First-principles data

wurtzite AlN with Y on 8.33% of the cation sites, (0001) film at -1% biaxial strain, one quasi-random Al44Y4N48 cell; LDA (remark: not checked against measurements); a-axis length 3.118 Å; c lattice parameter 5.022 Å